With PET-OMat-S (machine-learned potential), we obtain for tetragonal Ni₇Al (I4/mmm, no. 139) (+0.75% biaxial strain in the (100) plane) a lowest optical phonon frequency at Γ (imaginary shown as negative) of 144.0 cm-1. Calculations on FrRbAg2Te2 (P-3m1) (at 4.5 GPa) with AM05 yield a lowest optical phonon frequency at Γ (imaginary shown as negative) of 48.62 cm-1.